DFT results

[DFT (r2SCAN)] WCr7 (R-3m), neutral point defect V_Cr (next to 7 Cr and 1 W), 32 atoms per supercell: average outward relaxation of the first-neighbor shell around the defect = -0.022 angstrom, maximum atomic displacement in the host lattice = 0.095 angstrom
[TASK] Y5Bi4S (I4/m): density of states N(E) averaged over approximately EF ± 0.4 eV = 0.229 states/eV per atom
[DFT (r2SCAN)] Ga7Al3 (P-1): density of states N(E) averaged over approximately EF ± 0.4 eV = 0.366 states/eV per atom
[DFT (r2SCAN)] Nb5AlSn2(101) (I4/mcm), thickness t = 9.2 Å: mean NN distance = 2.727 angstrom, film thickness t from the outermost nuclear positions = 7.743 angstrom, shortest interatomic distance = 2.599 angstrom